{"formula": "non-crystalline Ga-Zn oxide of metal composition Ga:Zn = 5:1", "case": "Ga atom (bonded to 4 O; 3.76 Å from the defect) at interstitial H (charge -1; as a hydroxyl; nearest metals Ga at 2.4 Å, Ga at 2.5 Å, Ga at 2.6 Å, Ga at 2.6 Å and Ga at 2.9 Å)", "xc": "r²SCAN", "remark": "not checked against measurements; a learned potential made the glass; metals trap two of the electrons; includes a lasting rearrangement of the glass; without the cell's charged background, about 0.2 eV higher per unit of positive charge; with the core hole its sign may differ", "initial-state Ga 1s binding-energy shift (relative to its element's mean in the defect-free film) [eV]": -0.19, "initial-state Ga 1s binding-energy shift (relative to the same atom without the defect) [eV]": -0.19}
{"formula": "non-crystalline In–Ga–Zn oxide with [In]:[Ga]:[Zn] = 1:4:1", "case": "O atom (bonded to 3 Ga and 1 Zn; 3.09 Å from the defect) at an O vacancy holding one H (charge +1; as H on metal; the missing O was bonded to 2 Ga; nearest metals Ga at 1.8 Å, Ga at 2.4 Å, Zn at 2.7 Å, Ga at 2.9 Å and Zn at 3.0 Å)", "xc": "r²SCAN", "remark": "not checked against measurements; a learned potential made the glass; without the cell's charged background, about 0.2 eV higher per unit of positive charge; with the core hole its sign may differ", "initial-state O 1s binding-energy shift (relative to its element's mean in the defect-free film) [eV]": 0.43, "initial-state O 1s binding-energy shift (relative to the same atom without the defect) [eV]": 0.12}
{"formula": "amorphous InGaZnO4 with 6.9 OH per nm²", "case": "reaction OH* + aniline → NHPh* + H2O (surface group's replacement), 1.16 nm² cell", "xc": "HSE06-D3(BJ)//r²SCAN+rVV10", "remark": "not checked against measurements; a higher saddle may lie on the way; one patch of a glass that a learned potential made; the barrier may be largely the molecule's release from another site", "activation barrier (from the adsorbed state) [eV]": 0.68, "transition-state energy (relative to the separated reactants) [eV]": -0.53, "reverse barrier (from the adsorbed products) [eV]": 0.29}
{"formula": "aluminum nitride (AlN)", "case": "aluminum-site germanium adjacent to aluminum-site magnesium, charge -1, spin 1/2, about C1 symmetry, nucleus: Ge with 4 N at 1.90 to 2.00 Å, part of the defect and with the most spin", "xc": "HSE06", "remark": "this charge is never the stable one; the isotropic part lacks core polarization", "principal ⁷³Ge hyperfine value (smallest in size) [MHz]": -506, "principal ⁷³Ge hyperfine value (middle in size) [MHz]": -507, "principal ⁷³Ge hyperfine value (largest in size) [MHz]": -534}
{"formula": "a single Al adatom on Ir(100)", "xc": "r²SCAN+rVV10", "energy change on exchange with a surface atom [eV]": 0.974}
{"formula": "non-crystalline In–Ga–Zn oxide with [In]:[Ga]:[Zn] = 1:3:2", "case": "O atom (bonded to 1 In, 1 Ga and 2 Zn; 3.10 Å from the defect) at interstitial H (charge -1; as a hydroxyl; nearest metals Zn at 2.6 Å, Zn at 2.7 Å, Ga at 2.7 Å, In at 2.8 Å and Ga at 2.9 Å)", "xc": "LAK on r²SCAN geometries", "remark": "such values missed their lab check; a learned potential made the glass; metals trap two of the electrons, and in HSE06 such forms are almost never as stable as charge +1; the sign means little, as η is near 1", "quadrupole coupling C_Q of ¹⁷O [MHz]": -2.13}
{"formula": "LaF₃ (0001) surface", "case": "ligand transfer F* + Al(CH3)3 → CH3* + AlF(CH3)2, which hands CH3 to a top La atom (originally bonded to 9 F; already with 2 CH3 in place of as many F), surface area of 1.33 nm² per cell", "xc": "transition-state theory on ωB97M-V//r²SCAN+rVV10", "remark": "r2SCAN+rVV10 missed its lab check on barriers; a higher saddle may lie on the way; the barrier may be largely the molecule's release from another site; the products lie above the transition state", "log10 of the rate of crossing the barrier in s⁻¹ (from the gas at 1 Torr, per free site, 350 °C)": -3.6, "log10 of the rate constant of crossing the barrier in s⁻¹ (from the adsorbed state, 150 °C)": -9.1, "log10 of the rate constant of crossing the barrier in s⁻¹ (from the adsorbed state, 250 °C)": -5.1, "log10 of the rate constant of crossing the barrier in s⁻¹ (from the adsorbed state, 350 °C)": -2.3}
{"formula": "clean Ru(0001) surface", "case": "band of the C-H stretch of CH3 bonded to C (the higher in wavenumber of 2 such; 2 modes per cell) at the reacting site after the step SiH3(NiPr2) → SiH3* + NiPr2*, in-plane cell area of 1.0 nm²", "xc": "rev-vdW-DF2", "remark": "such values missed their lab check in r2SCAN+rVV10; the product may have lower forms", "harmonic wavenumber (intensity-weighted mean) [cm-1]": 2963}